Formula	Symmetry	System	Method	Result	measured
Ba3SrHf2SeS7	P1	-	r2SCAN	highest zone-centre vibration of the computed cell 386.1 cm⁻¹; energy of mixing from Ba3SrHf2S8 and Ba3SrHf2Se8 in the C2 structure 8.619 meV/atom	-
BaPtCd3	I4mm	in the BaPtIn3 lattice	r2SCAN	lowest optical phonon at the zone centre (negative if imaginary) 36.42 cm⁻¹	-
molybdenum ditelluride (MoTe2)	P-6m2	-	CAM-B3LYP	calculated band gap 3.59 eV	MoTe2 (phase not stated): band gap 1.0 eV (bulk)
ZnHgSn2P3Sb	P1	-	PET-OMAD-S (machine-learned potential)	shear modulus (Hill average) 27.15 GPa; Young's modulus (Hill average) 70.83 GPa; Poisson's ratio (Hill average) 0.304; longitudinal speed of sound in a polycrystal 4.062 km/s; transverse speed of sound in a polycrystal 2.155 km/s; elastic Debye temperature 243.6 K	-
KNaPH	P3m1	-	HSE06	volume 23.2 Å³ per atom	-
Mo4S3SeTe4	P3m1	-	BEEF-vdW	volume 22.8 Å³ per atom	-
LaScIn2O6	R-3	-	PBEsol0	calculated band gap 5.03 eV	-
La4CS2	Cmmm	-	r2SCAN	resistivity at 300 K 54.1 μΩ cm	-